Simulation summary

Crystal; Symmetry; Case; Method; Remark; Result
Ru; Fm-3m, No. 225; under [221] uniaxial tensile stress; DFT (r2SCAN); "not checked against measurements; approximate; only a few wavevectors were tested"; "σ_true at first loss of stability (by phonon softening) 20.9 GPa; tensile ε_eng at instability onset 4.4 %"
Pd2Si; P-62m, No. 189; Fe2P-type, uniaxial tension along [10-10], other stress components relaxed; DFT (r2SCAN); "not checked against measurements; approximate; only a few wavevectors were tested"; "σ_true at first loss of stability (by phonon softening) 4.18 GPa; tensile ε_eng at instability onset 4.0 %"
Ni3Al; Pm-3m, No. 221; L1₂, sheared along [-1-12] on (111), normal and other shear stresses relaxed; DFT-PBEsol; "not checked against measurements; approximate; only a few wavevectors were tested"; "elastic-instability-limited theoretical strength (true stress) 11.5 GPa; engineering shear strain γ at first instability 14.1 %"
CoFe; Pm-3m, No. 221; under [111] uniaxial tensile stress; DFT-PBEsol; "not checked against measurements; approximate; only a few wavevectors were tested"; "σ_true at first loss of stability (by phonon softening) 29.6 GPa; tensile ε_eng at instability onset 19.4 %"
GeTe; R3m, No. 160; polar rhombohedral structure, in biaxial tension in (11-20), equal strains in the plane, free along its normal; DFT (r2SCAN); "not checked against measurements; approximate; only a few wavevectors were tested"; "elastic-instability-limited theoretical strength (true stress) 2.91 GPa; in-plane equibiaxial strain ΔL/L0 at which the lattice first becomes unstable 6.5 %"
CdTe; F-43m, No. 216; sheared along [1-10] on (110), cell otherwise free to relax; DFT (r2SCAN); "not checked against measurements; approximate; only a few wavevectors were tested"; "σ_true at first loss of stability (by phonon softening) 2.76 GPa; engineering shear strain γ at first instability 45.9 %"